DFT results

formula & space group & functional & E$_{form}$ [eV atom⁻¹] & expt. \\
\hline
tetragonal Mn$_2$ReTi$_5$ & I4/mmm & r2SCAN & -0.16 & - \\
rhombohedral C$_3$STa$_6$ & R$\bar{3}$m & r2SCAN+rVV10 & -0.78 & - \\
hexagonal CuSbSr & P6$_3$/mmc & PBE & -0.71 & - \\
orthorhombic INbO$_2$ & Pnma & r2SCAN+rVV10 & -2.19 & - \\
Sc6NiSi3 & Amm2 & PBE & -0.65 & - \\
orthorhombic FeO$_5$Sr$_3$ & Immm & r2SCAN+U & -2.55 & - \\
Cu2ZnSnSeS3 & P1 & HSE06 & -0.57 & - \\
orthorhombic LaLuS$_3$ & Cmcm & PBE & -2.13 & - \\
LiCaSbO4 & P2/c & r2SCAN & -2.19 & - \\
Li7Ag5Sb4 & P-43m & PBE & -0.39 & - \\
tetragonal AlLaN$_2$ & P4/nmm & r2SCAN+rVV10 & -1.56 & - \\
tetragonal cesium hexachlorotantalate(V) & P4/nmm & r2SCAN+rVV10 & -1.90 & CsTaCl6 (phase not stated): formation enthalpy = -1410 kJ/mol (single crystal, 298 K) \\
Cs2Zn3SnP4 & Cm & HSEsol & -0.39 & - \\
NbMoBe4C4 & P63/mmc & r2SCAN & -0.29 & - \\
tetragonal Co$_2$LiSe$_2$ & I4/mmm & r2SCAN & -0.43 & - \\
monoclinic FeO$_7$Ti$_2$V & P2$_1$/c & r2SCAN+U & -2.75 & - \\
Ti2CdN & P63/mmc & r2SCAN & -1.11 & - \\
RbTaO3 & R-3 & r2SCAN+rVV10 & -2.89 & - \\
orthorhombic Cu$_2$I$_3$Rb & Cmcm & r2SCAN+rVV10 & -0.69 & - \\
triclinic B$_2$CdCrF$_8$ & P$\bar{1}$ & r2SCAN+rVV10 & -2.62 & - \\
CsU2O6 & Imma & r2SCAN+U & -3.19 & Cs2U4O12 (phase not stated): formation enthalpy = -5571.8 kJ/mol (298.15 K) \\
hexagonal Ir$_4$Li$_3$Pd$_2$Tc$_3$ & P$\bar{6}$m2 & r2SCAN & -0.27 & - \\
monoclinic nickel trifluoride & P2$_1$/c & r2SCAN+U & -1.84 & - \\
tetragonal Ce$_3$Si$_2$ & P4/mbm & r2SCAN & -0.64 & - \\